Stillinger-Weber (force field) gives CdHgZn$_2$S$_4$ (space group P3m1) a Voigt–Reuss–Hill shear modulus of 33.17 GPa, a VRH-averaged elastic modulus E of 87.79 GPa, a stiffness matrix element C11 of 134.2 GPa, a stiffness matrix element C12 of 59.72 GPa, a stiffness matrix element C13 of 56.55 GPa and a stiffness matrix element C33 of 131.9 GPa.
r2SCAN predicts that ordered Sc$_{0.75}$Ga$_{0.25}$N (space group C2/m) has a Voigt–Reuss–Hill shear modulus of 136.1 GPa, a VRH-averaged elastic modulus E of 336.7 GPa, a Poisson's ratio ν$_H$ in the Hill approximation of 0.237, a polycrystalline longitudinal sound velocity of 8.965 km s⁻¹ and an aggregate shear-wave velocity V$_S$ of 5.262 km s⁻¹.
LDA gives ordered BaSe$_{0.75}$S$_{0.25}$ (space group Pm$\bar{3}$m) a Voigt–Reuss–Hill shear modulus of 25.79 GPa, a VRH-averaged elastic modulus E of 65.27 GPa, a stiffness matrix element C11 of 110.3 GPa, a stiffness matrix element C12 of 14.37 GPa and a stiffness matrix element C44 of 16.58 GPa.
PBEsol gives ordered ZnS$_{0.75}$Se$_{0.25}$ (space group P3m1) a Voigt–Reuss–Hill shear modulus of 32.76 GPa, a VRH-averaged elastic modulus E of 85.76 GPa, a stiffness matrix element C11 of 121.2 GPa, a stiffness matrix element C12 of 56.99 GPa and a stiffness matrix element C13 of 43.98 GPa.